First-principles data

At the B3LYP-D4/C-PCM with 12 explicit outer waters level, the neutral complex [Zr(O2)2(H2O)4] in water (dodecahedral, singlet, ligand bound by 4 O; ligand, in any protonation state: peroxide) shows a dav(Zr–O_ligand) of 2.090 angstrom, a mean Zr–O(H2O) bond length of 2.296 angstrom, a number of solute–H···OH₂ hydrogen bonds to the outer waters of 8 and a total number of HBs accepted from the outer solvating waters of 6.